Computed values

compound  case  functional  zero-phonon line energy E$_{ZPL}$ for capture of a hole by the defect with charge 0 [eV]  structural relaxation energy after a defect of charge 0 captures a hole [eV]  mean phonon energy of the q → q + 1 hole-capture transition with q = 0 [meV]  lower-bound estimate of the Huang–Rhys parameter S for hole trapping in charge state 0  classical hole capture barrier from the configuration coordinate diagram (initial charge 0) [eV]  luminescence peak if a centre of charge 0 captures a hole radiatively [eV]
rhombohedral boron monosulfide  Cl-for-S substitution  r²SCAN+rVV10 with HSE06 band edges  1.56  0.37  49  7.6  0.95  1.19